DFT results

DFT (PBEsol) gives Co₃Cu₃Al₂ (#166) a density of states within about 0.2 eV of the Fermi level of 0.814 states/eV per atom, a spin polarisation near the Fermi level of -43.82 % and a largest spin moment on one atom of 1.264 μB.